* freestanding HfO$_{2}$ membrane with ($\bar{1}$11) faces and 6 cation layers, derived from the monoclinic P21/c polymorph, 2 Hf of the outermost cation layer replaced by In, with 1 O vacancy, per 44 Å² cell, no adsorbates: LDA on r²SCAN+rVV10 geometries (remark: the same calculation in r2SCAN+rVV10 missed its lab check) segregation energy from the film's middle (negative if favorable) -1.029 eV per In